{"compound": "IrPt6Ag3", "space_group": "P3m1", "method": "MACE-MPA-0 (machine-learned potential)", "shear modulus (VRH average) [GPa]": 45.15, "isotropic Young's modulus in the Voigt–Reuss–Hill (VRH) scheme [GPa]": 125.1, "stiffness matrix element C11 [GPa]": 296.9, "stiffness matrix element C12 [GPa]": 161.7, "stiffness matrix element C13 [GPa]": 117.3, "stiffness matrix element C33 [GPa]": 257.6}
{"compound": "As2 Co5 Sn1", "space_group": "Immm, orthorhombic", "method": "MACE-MPA-0 (machine-learned potential)", "shear modulus (VRH average) [GPa]": 41.30, "isotropic Young's modulus in the Voigt–Reuss–Hill (VRH) scheme [GPa]": 113.8, "polycrystalline Poisson's ratio ν (Hill average)": 0.378, "longitudinal sound velocity v_l (polycrystalline) [km s⁻¹]": 4.926, "polycrystalline transverse sound velocity [km s⁻¹]": 2.181, "elastic-constant Debye temperature T_D [K]": 308.1}
{"compound": "As4 Fe2 Mn1 Mo1", "space_group": "Pm, monoclinic", "method": "PET-OMat-S (machine-learned potential)", "shear modulus (VRH average) [GPa]": 69.13, "isotropic Young's modulus in the Voigt–Reuss–Hill (VRH) scheme [GPa]": 176.1, "polycrystalline Poisson's ratio ν (Hill average)": 0.274, "longitudinal sound velocity v_l (polycrystalline) [km s⁻¹]": 5.309, "polycrystalline transverse sound velocity [km s⁻¹]": 2.963, "elastic-constant Debye temperature T_D [K]": 399.8}
{"compound": "Si4 Ti3 Zr2", "space_group": "P21/c, monoclinic", "method": "PET-OMAD-S (machine-learned potential)", "shear modulus (VRH average) [GPa]": 96.41, "isotropic Young's modulus in the Voigt–Reuss–Hill (VRH) scheme [GPa]": 234.2, "polycrystalline Poisson's ratio ν (Hill average)": 0.215, "longitudinal sound velocity v_l (polycrystalline) [km s⁻¹]": 7.215, "polycrystalline transverse sound velocity [km s⁻¹]": 4.349, "elastic-constant Debye temperature T_D [K]": 569.7}
{"compound": "Bi1 K4 Na2 P1", "space_group": "P-6m2, hexagonal", "method": "PET-MAD-S 1.6 (machine-learned potential)", "shear modulus (VRH average) [GPa]": 9.72, "isotropic Young's modulus in the Voigt–Reuss–Hill (VRH) scheme [GPa]": 23.98, "stiffness matrix element C11 [GPa]": 30.27, "stiffness matrix element C12 [GPa]": 10.80, "stiffness matrix element C13 [GPa]": 7.11, "stiffness matrix element C33 [GPa]": 25.47}
{"compound": "Pd2 Zn3", "space_group": "P-3m1, trigonal", "method": "MACE-MPA-0 (machine-learned potential)", "shear modulus (VRH average) [GPa]": 20.73, "isotropic Young's modulus in the Voigt–Reuss–Hill (VRH) scheme [GPa]": 57.85, "stiffness matrix element C11 [GPa]": 127.0, "stiffness matrix element C12 [GPa]": 81.59, "stiffness matrix element C13 [GPa]": 61.24, "stiffness matrix element C33 [GPa]": 170.5}
{"compound": "Au1 Sr2 Zn1", "space_group": "P21/m, monoclinic", "method": "PET-OMat-S (machine-learned potential)", "shear modulus (VRH average) [GPa]": 13.21, "isotropic Young's modulus in the Voigt–Reuss–Hill (VRH) scheme [GPa]": 34.39, "polycrystalline Poisson's ratio ν (Hill average)": 0.301, "longitudinal sound velocity v_l (polycrystalline) [km s⁻¹]": 2.819, "polycrystalline transverse sound velocity [km s⁻¹]": 1.503, "elastic-constant Debye temperature T_D [K]": 159.0}
{"compound": "Fe5Al4Si", "space_group": "P4/mmm", "method": "PET-OMat-S (machine-learned potential)", "shear modulus (VRH average) [GPa]": 94.41, "isotropic Young's modulus in the Voigt–Reuss–Hill (VRH) scheme [GPa]": 240.3, "stiffness matrix element C11 [GPa]": 252.9, "stiffness matrix element C12 [GPa]": 144.7, "stiffness matrix element C13 [GPa]": 134.7, "stiffness matrix element C33 [GPa]": 251.6}